Simulation summary

At the r²SCAN+rVV10 level, the reaction BH3(g) → BH2* + H* (dissociative adsorption) at the two atoms of one dimer (bare Si and bare Si) on otherwise Cl-covered Si(001)-2×1 (2.36 nm² cell) (remark: the saddle covers only a later part of the step) shows a ZPE correction to the activation barrier, measured from the start of the path of -0.04 eV and a zero-point correction to ETS, with the separated reactants as the zero of energy of 0.06 eV.
According to r²SCAN+rVV10, the reaction AsH3(g) → AsH2* + H* (dissociative adsorption) at the two atoms of one dimer (bare Ge and bare Ge) on bare silicon (001) wafer surface, 2×1 reconstructed (2.36 nm² cell) (remark: the adsorbed state is at another site) has a difference in zero-point energy between the transition state and the adsorbed state of -0.09 eV and a zero-point correction to E_ads before reaction of 0.07 eV.
According to r²SCAN+rVV10, the reaction O-H* + O-Si(nPr)Cl2* → (O)2Si(nPr)Cl* + HCl (later ligand exchange; following O-H* + Si(nPr)Cl3 → O-Si(nPr)Cl2* + HCl; the grafted Si is bonded to one O of the surface) on amorphous SiO2 with 4.1 OH per nm² (1.45 nm² cell) (remark: one patch of a glass that a learned potential made) has a ΔZPE‡ of -0.12 eV and a change in the reaction energy on including ZPE, with the products fully separated of -0.12 eV.